First-principles data

As₅In₇PSb (space group R3m); DFT (PBEsol); compression modulus: 54 GPa
As₂NiPdZn₂ (space group P-4m2); DFT (PBEsol); compression modulus: 123 GPa
O₅Sr₃Zn₂ (space group Immm); DFT (PBEsol); compression modulus: 104 GPa
Cu₄PdSr (space group P-6m2); hybrid DFT (HSE06); compression modulus: 82 GPa
Ga₂LaMn₂ (space group I4/mmm); PET-OMat-S (machine-learned potential) (remark: not the ground state); compression modulus: 46 GPa
AsLi₂Rb (space group R-3m); DFT (PBEsol); compression modulus: 21 GPa
Ca4ZnIn (space group P4/mmm); PET-MAD-S 1.6 (machine-learned potential); compression modulus: 25 GPa
O₅Sc₂Sn (space group Cmc2₁); rigid-ion Morse (force field); compression modulus: 153 GPa
Hg₃I₂Sb₂ (space group P-1); rVV10 (remark: doubtful: it relaxed to a cell whose proportions differ from the given one's by over 8%); compression modulus: 20 GPa
Y4Au3Li (space group P4/mmm); PET-MAD-S 1.6 (machine-learned potential); compression modulus: 64 GPa
I₃Li₂Tl (space group P-4m2); DFT (PBEsol); compression modulus: 18 GPa
ordered ZnSe₀.₇₅Te₀.₂₅ (space group Cm); MACE-MPA-0 (machine-learned potential); compression modulus: 52 GPa
InN₆ScZr₄ (space group C2/m); PET-OMat-S (machine-learned potential); compression modulus: 213 GPa
Rb2BaSrSb2 (space group P-4m2); SevenNet-l3i5 (machine-learned potential); compression modulus: 16 GPa
AlNiRuTi (space group F-43m); DFT (LDA); compression modulus: 217 GPa
Hg₄Mg₂SSe₅ (space group Cm); DFT (PBEsol) (remark: doubtful: it relaxed to a cell whose proportions differ from the given one's by over 8%); compression modulus: 51 GPa